| crystal | space group | system | functional | remark | result |
|---|---|---|---|---|---|
| wurtzite ZnO | P63mc | In on Zn's site next to N on O's site, in its lowest form at each charge | HSE | it may have changed its form; not checked against measurements | ΔE_form (-2% biaxial strain, (001) plane, q = +1, EF at VBM) 200 meV |
| baddeleyite-type HfO2 | - | complex of barium substituting for hafnium and interstitial copper (Ba_{Hf}–Cu_{i}), in its lowest form at each charge | HSE | it may have changed its form; not checked against measurements | ΔE_form (-2% biaxial strain, (001) plane, q = -1, EF at VBM) 1026 meV |